compound  case  method  remark  O 1s binding energy shift without final-state effects, relative to the O average in the defect-free film [eV]  initial-state O 1s core-level shift (CLS) from the same atom's binding energy in the pristine structure [eV]
InGaZnO₄ with an amorphous structure  O atom (bonded to 2 In, 1 Ga and 1 Zn; 2.84 Å from the defect) at an O vacancy holding one H (charge -1; as H on metal; the missing O was bonded to 3 In and 1 Zn; nearest metals In at 2.1 Å, Zn at 2.3 Å, In at 2.5 Å, In at 2.8 Å and Ga at 3.0 Å)  r²SCAN  not checked against measurements; a learned potential made the glass; it may ionize in a larger cell; metals trap two of the electrons, and in HSE06 such forms are almost never as stable as charge +1; includes a lasting rearrangement of the glass; without the cell's charged background, about 0.2 eV higher per unit of positive charge; with the core hole its sign may differ  0.52  0.04
amorphous In-Ga-Zn oxide (In:Ga:Zn = 4:2:3)  O atom (bonded to 1 In and 3 Zn; 2.84 Å from the defect) at an O vacancy holding one H (charge -1; as H on metal; the missing O was bonded to 1 In, 1 Ga and 1 Zn; nearest metals Ga at 1.4 Å, In at 1.8 Å, Zn at 2.2 Å, In at 3.2 Å and Zn at 3.3 Å)  r²SCAN  not checked against measurements; a learned potential made the glass; it may ionize in a larger cell; metals trap two of the electrons, and in HSE06 such forms are almost never as stable as charge +1; without the cell's charged background, about 0.2 eV higher per unit of positive charge; with the core hole its sign may differ  -0.04  0.11
amorphous Ga2O3  O atom (bonded to 3 Ga; 3.04 Å from the defect) at an O vacancy holding one H (charge +1; as H on metal; the missing O was bonded to 3 Ga; nearest metals Ga at 1.8 Å, Ga at 1.8 Å, Ga at 2.6 Å, Ga at 3.1 Å and Ga at 3.4 Å)  r²SCAN  not checked against measurements; a learned potential made the glass; without the cell's charged background, about 0.2 eV higher per unit of positive charge; with the core hole its sign may differ  0.80  0.06
amorphous In-Zn oxide (In:Zn = 1:5)  O atom (bonded to 4 Zn; 2.99 Å from the defect) at an O vacancy holding one H (charge +1; as H on metal; the missing O was bonded to 4 Zn; nearest metals Zn at 1.9 Å, Zn at 2.0 Å, Zn at 2.0 Å, Zn at 2.8 Å and Zn at 3.1 Å)  r²SCAN  not checked against measurements; a learned potential made the glass; without the cell's charged background, about 0.2 eV higher per unit of positive charge; with the core hole its sign may differ  0.17  0.00
amorphous InGaZnO_x (In/Ga/Zn molar ratio 1/3/2)  O atom (of a hydroxyl; neighbours Zn at 1.97 Å (which has 4 O), In at 2.11 Å (6 O); H at 0.984 Å; 0.98 Å from the defect) at interstitial H (charge +1; as a hydroxyl; nearest metals Zn at 2.5 Å, In at 2.7 Å, Zn at 2.8 Å, Ga at 3.0 Å and Zn at 3.0 Å)  r²SCAN  not checked against measurements; a learned potential made the glass; without the cell's charged background, about 0.2 eV higher per unit of positive charge; with the core hole its sign may differ  0.50  1.46
amorphous In-Zn oxide (In:Zn = 1:3)  O atom (bonded to 2 In and 1 Zn; to 2 In and 2 Zn without the defect; 2.54 Å from the defect) at an O vacancy holding one H (charge +1; as H on metal; the missing O was bonded to 2 In and 2 Zn; nearest metals Zn at 1.8 Å, Zn at 2.3 Å, In at 2.5 Å, In at 2.6 Å and Zn at 2.8 Å)  r²SCAN  not checked against measurements; a learned potential made the glass; without the cell's charged background, about 0.2 eV higher per unit of positive charge; with the core hole its sign may differ  -0.04  -0.13